{"compound": "Ge1 Si1", "space_group": "No. 44", "method": "revPBE", "calculated band gap [eV]": 0.61, "observed": "Si0.5Ge0.5 (alloy, amorphous): optical gap = 1.45 eV (film, hydrogenated a-Si,Ge:H, about 50 at.% Ge, glow discharge, Tauc plot)"}
{"compound": "S3 Se1 Ti1 V1", "space_group": "No. 156", "method": "DFT (LDA)", "remark": "doubtful: it includes the strain energy of another functional's geometry", "formation energy [eV per atom]": -1.09}
{"compound": "Ge1 O8 Si3", "space_group": "No. 12", "system": "(001) in-plane biaxial strain of -0.5%", "method": "rigid-ion Morse (force field)", "energy relative to the unstrained cell [meV/atom]": 0.816, "mean in-plane stress, positive in tension [GPa]": -3.030}
{"compound": "scandium thiophosphate", "space_group": "No. 82", "method": "GW (G0W0 from PBE)", "calculated band gap [eV]": 2.54}
{"compound": "Br6 Cs3 Y1", "space_group": "No. 225", "method": "DFT-r2SCAN", "volume [Å³ per atom]": 46.8}
{"compound": "TaNbMn2Ru4", "space_group": "R-3m", "system": "-1% biaxial strain in the (0001) plane", "method": "DFT-PBE", "lattice constant a [Å]": 4.337, "lattice constant c [Å]": 21.62, "density [g/cm³]": 11.15, "mean distance to the nearest neighbour [Å]": 2.660, "shortest distance from Ru to its first shell of neighbours [Å]": 2.659, "longest distance from Ru to its first shell of neighbours [Å]": 2.706}
{"compound": "Nb2RuC", "space_group": "P63/mmc", "method": "PET-OMat-S (machine-learned potential)", "lowest optical phonon at the zone centre (negative if imaginary) [cm⁻¹]": 50.65}
{"compound": "Al1 Ga1 In1 O6 Sc1", "space_group": "No. 8", "system": "(001) in-plane biaxial strain of +2.4%", "method": "DFT-PBE", "hole mass (harmonic mean over directions) [m_e]": 2.675}